* Σ13(510) boundary in copper decorated with sulfur at interstitial void 1: r2SCAN excess volume per unit area 0.733 Å, specific resistance 0.47 fΩ m²
* oxygen adlayer formed by exposing Pt(111) to 1 langmuirs of O2 at 350 K: r2SCAN (VASP) E_ads of the last O atoms -1.20 eV, ⟨E_ads(O)⟩ -1.20 eV
* (11-22) GB in Ru: r2SCAN (CP2K, on a learned potential's structure, f shell: True, mesh ang: 40, transmission mesh ang: 220) specific resistance 0.393 fΩ m²
* O hopping along Si⁰-Si³⁺-O at a Si(110)/SiO2 interface, model H (entry 52: Si-Si 2.31 Å, Si-O-Si 146°) at +1.0% strain: r2SCAN (VASP, on a learned potential's structure, mesh: 2) formation energy E_f relative to the atom in bulk crystalline Si -1.29 eV
* Ge-site P impurity in the a-Ti0.33(Si,Ge)0.67 contact layer on Si0.5Ge0.5 (sample 3, site 3, coordination shell: 4 Ti, 2 Si): HSE06 + SOC bulk-to-site segregation energy -1.24 eV, electron SBH shift -0.125 eV
* Ru(10-12) GB with O_i at site 1 and O_Ru at the large-volume site: r2SCAN (our DFT code, on a learned potential's structure) specific resistance 0.761 fΩ m²
* (11-22) grain boundary in ruthenium with interstitial carbon at both site 2 and site 3: HSE06 (our DFT code, on a learned potential's structure, coarse mesh) grain boundary segregation energy per defect -1.02 eV, grain boundary excess energy -0.53 J m⁻²
* BF insertion into H3C-SiH3: CCSD(T) (Psi4, basis: def2-TZVPD) ΔEST of the inserting species 345.02 kJ/mol
* oxygen adsorbed on Rh(111) with a subsurface Ru layer: the mean of r2SCAN and BEEF-vdW O adsorption energy at 1/4 ML coverage -1.82 eV, adsorption energy E_ads of the O added between 1/4 and 1/2 ML -1.15 eV, layer inversion energy for the two outermost layers under adsorbed oxygen -0.11 eV atom⁻¹
* Sn for Si in plane 5 (site 1, with 4 Si as neighbours) at a contact of amorphous Mo0.33Si0.67 on Si, sample 3: r2SCAN (VASP, relaxed, k points: 4, spin orbit: False) bulk-to-site segregation energy 0.1 eV, electron SBH shift -0.03 eV, V_doped − V_undoped 7.41 Å3
* B for Si in plane 2 (site 4, with 1 Ti and 4 Si as neighbours) at a contact of amorphous Ti0.50Si0.50 on Si, sample 7: HSE06 + SOC bulk-to-site segregation energy -0.26 eV, electron SBH shift 0.207 eV
* a Σ3(112) grain boundary in Mo with S for its roomy atom and S for its tight atom: LDA (VASP, on a learned potential's structure, mesh ang: 32) grain boundary segregation energy per defect -1.11 eV, grain boundary excess energy -2.32 J m⁻²
* Sb substituting for Si in the film (site 1, 2 Ti and 2 Si neighbors) of the amorphous Ti0.50Si0.50/Si contact (wide sample 9): r2SCAN V_doped − V_undoped 7.52 Å3, residual energy (dopant removed) 0.00077 eV, magnitude of the residual volume change after removing the dopant 0.16 Å3
* single S hop via Si⁰-Si²⁺-O (Si(001)/SiO2 interface, model B, entry #45, r(Si-Si) = 2.33 Å, θ(Si-O-Si) = 149°): HSE06 formation energy E_f relative to the atom in bulk crystalline Si -0.75 eV, net energy change on hopping 2.46 eV, hopping barrier 2.70 eV
* monolayer Cu/Rh(111) surface with adsorbed oxygen: r2SCAN (our DFT code, free layers: 2, k points: 12, layers: 4) O adsorption energy at 1/4 ML coverage -2.21 eV, adsorption energy E_ads of the O added between 1/4 and 1/2 ML -1.10 eV
* Se-for-Si substitution in layer 4 of a-Ti0.50(Si,Ge)0.50/Si0.5Ge0.5 interface sample 13 (site 2, NN: 2 Ge + 2 Si): a tunnelling model on HSE06 + SOC base-10 logarithm of the contact resistivity in Ω·cm² -9.43
* oxygen on Ni(111) at +3% strain: BEEF-vdW (VASP, free layers: 2, k points: 12, layers: 4) O adsorption energy at 1/4 ML coverage -2.29 eV, adsorption energy E_ads of the O added between 1/4 and 1/2 ML -1.46 eV, differential O adsorption energy from 1/2 to 1 ML -0.06 eV
* Sb replacing Ge in layer 1 at an amorphous Ti0.33(Si,Ge)0.67 contact to Si0.5Ge0.5 (sample 2, site 4, nearest neighbours: 2 Ti, 2 Ge, 1 Si): HSE06 + SOC bulk-to-site segregation energy -1.37 eV, electron SBH shift -0.265 eV
* O2 on 1/2 ML O/Zr(0001): the mean of r2SCAN and BEEF-vdW O2 dissociation barrier height 0.00 eV, E_ads(O2, dissociative) -10.95 eV, work function prior to adsorption of O2 4.22 eV
* P for Si in plane 2 (site 1, with 1 Ti and 4 Si as neighbours) at a contact of amorphous Ti0.50Si0.50 on Si, sample 7: HSE06 + SOC bulk-to-site segregation energy -0.52 eV, electron SBH shift -0.223 eV
* O2/Mo(110) with 3/8 ML coadsorbed oxygen (distant from the pair): the mean of r2SCAN and BEEF-vdW O2 dissociation barrier height 0.00 eV, E_ads(O2, dissociative) -7.33 eV, work function prior to adsorption of O2 5.01 eV
* O adsorbed on monolayer Tc on Re(0001) under -2% strain: the mean of r2SCAN and BEEF-vdW O adsorption energy at 1/4 ML coverage -3.58 eV, adsorption energy E_ads of the O added between 1/4 and 1/2 ML -3.28 eV, layer inversion energy for the two outermost layers under adsorbed oxygen 0.18 eV atom⁻¹
* lithium diffusion via the O–Si⁴⁺–O path around site 28 (∠Si–O–Si = 153° and 134°) in model B of the -1.5%-strained Si(001)/SiO2 interface: HSE06 formation energy E_f relative to the atom in bulk crystalline Si -0.73 eV, net energy change on hopping -0.07 eV
* Si migration along the Si⁰-Si³⁺-O path at the Si(110)/SiO2 interface (model A, entry 7, Si-Si bond length 2.34 Å, Si-O-Si bond angle 131°): r2SCAN (CP2K, relaxed, arrangements: 3) net energy change on hopping 0.000 eV